Simulation summary

zinc-blende AlAs, neutral vacancy on the arsenic sublattice, arsenic-rich, 54 atoms/cell; r2SCAN meta-GGA (remark: doubtful); defect formation energy 4.51 eV
tetragonal NpNi₂Si₂ (space group I4/mmm), neutral vacancy on the silicon sublattice, relative to the pure elements, supercell of 40 atoms; DFT (PBEsol) (remark: doubtful); defect formation energy 3.13 eV
rhombohedral Zr₃TaTe₈ (space group R3̄m), neutral vacancy on the tellurium sublattice (next to 3 Zr), relative to the pure elements, supercell of 24 atoms; HSE06+D3(BJ) (remark: doubtful: it includes the strain energy of another functional's geometry); defect formation energy 3.84 eV
rhombohedral Sr₃MgY₃S₈ (space group R3̄m), neutral vacancy on the yttrium sublattice, relative to the pure elements, supercell of 30 atoms; r2SCAN+D3(BJ)-ATM (remark: doubtful: it includes the strain energy of another functional's geometry); defect formation energy 5.81 eV
hexagonal MgZn₂S₃ (space group P6₃mc), neutral interstitial magnesium, relative to the pure elements, supercell of 36 atoms; DFT (PBEsol); defect formation energy 1.91 eV
hexagonal Sc₄SnC₂Se (space group P6̄m2), neutral tin antisite on the selenium site, relative to the pure elements, supercell of 32 atoms; OFR2 (remark: doubtful: it includes the strain energy of another functional's geometry); defect formation energy 3.86 eV
monoclinic In₆PAs₂Sb₃ (space group Cm), neutral vacancy on the indium sublattice (site 4 of 6), relative to the pure elements, supercell of 24 atoms; BEEF-vdW (remark: doubtful: it includes the strain energy of another functional's geometry); defect formation energy 2.33 eV
Sr3Ga3N5 (space group P-1), neutral Ga vacancy (site 1 of 3), 44-atom cell, from the pure elements; PET-OMat-S (machine-learned potential); defect formation energy 4.79 eV
ZrMoN2 (space group P31m), neutral Mo vacancy (6-fold site), 36-atom cell, from the pure elements; PET-OMat-S (machine-learned potential); defect formation energy 2.52 eV
monoclinic Rh₄Sn₃Sb (space group Pm), neutral interstitial tin, relative to the pure elements, supercell of 32 atoms; HSE06 hybrid DFT (remark: doubtful: it includes the strain energy of another functional's geometry); defect formation energy 2.62 eV
tetragonal MgLaZn₂In (space group I4̄m2), neutral lanthanum antisite on the indium site, relative to the pure elements, supercell of 25 atoms; r2SCAN meta-GGA; defect formation energy 1.96 eV
CdHg5STe5 (space group Cm), neutral Te-on-Hg antisite (site 2 of 5), 36-atom cell, from the pure elements; DFT-LDA (remark: doubtful: it includes the strain energy of another functional's geometry); defect formation energy 1.52 eV
Pb5Sn2Se7 (space group Immm), neutral Se vacancy (site 3 of 4), 28-atom cell, from the pure elements; DFT-LDA (remark: doubtful: it includes the strain energy of another functional's geometry); defect formation energy 2.48 eV
RuIn2BiO8 (space group Cmmm), neutral Ru-on-In antisite, 24-atom cell, from the pure elements; HSE06 hybrid DFT (remark: doubtful: it includes the strain energy of another functional's geometry); defect formation energy 0.75 eV
tetragonal RhHg₂ (space group P4/mmm), neutral mercury antisite on the rhodium site, rhodium-rich, 24 atoms/cell; r2SCAN meta-GGA; defect formation energy 1.06 eV
Au6Ag5Cu (space group Immm), neutral Cu-on-Ag antisite (site 1 of 3), 36-atom cell, from the pure elements; MACE-MPA-0 (machine-learned potential); defect formation energy 0.22 eV
orthorhombic Zn₃S₂Te (space group Imm2), neutral vacancy on the zinc sublattice (next to 3 S and 1 Te), relative to the pure elements, supercell of 30 atoms; vdW-DF2 (remark: doubtful: it includes the strain energy of another functional's geometry); defect formation energy 2.24 eV
tetragonal Cr₂FePt₉ (space group P4/mmm), neutral vacancy on the iron sublattice, relative to the pure elements, supercell of 48 atoms; DFT (PBEsol); defect formation energy 1.13 eV
orthorhombic TaW₅Mo₆ (space group Immm), neutral molybdenum antisite on the tungsten site (site 2 of 3), relative to the pure elements, supercell of 24 atoms; r2SCAN+SOC (remark: doubtful: it includes the strain energy of another functional's geometry); defect formation energy 0.02 eV
rhombohedral BaPtAl₂ (space group R3m), neutral vacancy on the aluminum sublattice (site 1 of 2), relative to the pure elements, supercell of 32 atoms; r2SCAN meta-GGA (remark: doubtful); defect formation energy 1.62 eV
trigonal Zr₃W₃Al₂C₄ (space group P3̄m1), neutral carbon antisite on the aluminum site, relative to the pure elements, supercell of 48 atoms; r2SCAN meta-GGA; defect formation energy 4.06 eV
hexagonal Y₆Ga₂Al (space group P6̄2m), neutral aluminum antisite on the yttrium site (11-fold site), relative to the pure elements, supercell of 27 atoms; r2SCAN+SOC (remark: doubtful: it includes the strain energy of another functional's geometry); defect formation energy 0.65 eV
monoclinic Pb₃Sn₂HgTe₆ (space group Pm), neutral vacancy on the tin sublattice (site 1 of 2), relative to the pure elements, supercell of 24 atoms; HSE06 hybrid DFT (remark: doubtful: it includes the strain energy of another functional's geometry); defect formation energy 1.03 eV
rhombohedral Ba₂NH (space group R3m), neutral interstitial hydrogen, relative to the pure elements, supercell of 28 atoms; MACE-MPA-0 (machine-learned potential); defect formation energy -0.56 eV